DFT-PBEsol predicts that SiSn (space group Cm, #8) has a shortest distance from Sn to another atom of 2.590 Å.

PBE+D3(BJ) predicts that SnSSe (space group Cc) has a shortest distance from Sn to another atom of 2.431 Å.

DFT (LDA) predicts that SnGe (space group P2/c, #13) has a shortest distance from Sn to another atom of 2.812 Å.

DFT-PBEsol predicts that ZnSnO₃ (space group C2/m, #12) has a shortest distance from Sn to another atom of 2.058 Å.

DFT-PBEsol gives CdSnO3 (space group Cm) a shortest distance from Sn to another atom of 1.993 Å.